DFT results

Within rev-vdW-DF2, SiH3Br adsorbed on Mo(110) (remark: some starts fell apart, so it may be short-lived) is found to have a shortest Si-Mo distance (adsorbate Si, surface Mo) of 2.50 Å, a shortest H-Mo distance (adsorbate H, surface Mo) of 1.82 Å, a longest intra-adsorbate Si-H bond length of 1.76 Å and an internal Si-Br bond length of the adsorbate of 2.24 Å.